r2SCAN predicts that GeSn3TeSe3 in #74 (Imma order with 50% unlike pairs) has a heat of formation of -0.27 eV atom⁻¹. LDA gives Ba2SrWO6 in #12 (remark: doubtful: it includes the strain energy of another functional's geometry) a heat of formation of -3.09 eV atom⁻¹. r2SCAN+SOC gives La3YAu4Sn4 in C2/m (remark: doubtful: it includes the strain energy of another functional's geometry) a heat of formation of -0.93 eV atom⁻¹. PET-OMat-S (machine-learned potential) predicts that Pb4S3Te in C2/m has a heat of formation of -0.49 eV atom⁻¹.